Calculations on a shorted capacitor of polar (Pca21) Hf0.5Zr0.5O2 (001) between Ti-ended TiN(111) electrodes (8 cation planes thick, ordered alloy, rock-salt TiN strained to fit the film, abrupt single-domain model, polarization counted from cubic fluorite, with 1/2 O removed and 1/2 F added for each outermost cation at its top interface, polarized toward the top interface) with TASK on r2SCAN+rVV10 geometries (remark: not checked against measurements) yield an out-of-plane electric field E_film (negative if opposed to the polarization P) of -1.1 MV/cm.